## Ta₄W₂C₅ (space group C2/m)
DFT (r2SCAN) results
mean atomic volume: 12 Å^3/atom

## Mg₂IrSi (space group P6₃/mmc)
DFT (r2SCAN) results
net spin moment: 0.0 μB per atom

## CsLa₇Al₄Si₄As₂Te₂ (space group R3̄m)
r2SCAN+rVV10 results
incompressibility: 64 GPa

## Ti4Mn3Fe3Ni2 (space group P-6m2)
DFT (r2SCAN) results
shear modulus: 79 GPa
E: 194 GPa

## Zr2O (space group P-31m)
DFT (r2SCAN) results
D_calc: 6.91 g cm⁻³
formation energy ΔEcp relative to the most competing phases: -3 meV atom⁻¹
cohesive energy Ec: 6.73 eV per atom
density of states at the Fermi level: 0.33 per eV per atom

## Ta₃AsO₁₀ (space group P1)
DFT (r2SCAN) results
shear modulus: 90 GPa
E: 224 GPa

## ordered Mg₀.₈Zn₀.₂O (space group C2/m)
DFT (r2SCAN) results
D_calc: 4.32 g cm⁻³
formation energy ΔEcp relative to the most competing phases: 18 meV atom⁻¹
cohesive energy Ec: 4.94 eV per atom

## Ca24Mg7PdO32 (space group C2/m), (11-2) surface
DFT (r2SCAN) results
remark: may be polar
surface formation energy: 1.4 J/m2

## NaSn₆Ge₂₄WTe₃₂(101̄1) slab (space group R3m)
r2SCAN+rVV10 results
surface formation energy: 0.3 J/m2

## BiCu₂SbS₄ (space group P2₁/m)
r2SCAN+D4 results
mean atomic volume: 21 Å^3/atom

## CdZnGe2P4 (space group I-4)
G0W0 with spin-orbit coupling results
theoretical energy gap: 1.9 eV

## Nb₁₆CuGe₄C₈Se₈ (space group R3m)
DFT (r2SCAN) results
shear modulus: 37 GPa
E: 99 GPa

## RbPd2 (space group Fd-3m)
DFT (PBEsol) results
formation energy: 0.1 eV per atom

## RbSc₂Hf₄B₁₀O₂ (space group P6̄m2)
DFT (r2SCAN) results
net spin moment: 0.0 μB per atom

## Ti4Ga2C3 (space group R-3m)
DFT (r2SCAN) results
shear modulus: 51.4 GPa
E: 139 GPa

## normal spinel Mg₂TiO₄ (space group Fd3̄m)
hybrid DFT (HSE06) results
mean atomic volume: 10 Å^3/atom